DFT results

Formula & System & Theory & Result \\
\hline
gaseous Ga(SH)3 & name: tris(sulfanyl)gallium & ωB97X-D3(BJ) & Ga-S distance (center to ligand) 2.184 Å; S-Ga-S angle 120 degrees \\
gaseous Ga(SH)⁺ & doublet, cation of: (sulfanyl)gallium & ωB97X-D3(BJ) & Ga-S distance 2.217 Å \\